First-principles data

Fe2Pd8Au intermetallic (space group Immm) by r2SCAN meta-GGA -> states at the Fermi level 0.46 per eV per atom
Y2NiRu intermetallic (space group Amm2) by r2SCAN meta-GGA -> states at the Fermi level 0.59 per eV per atom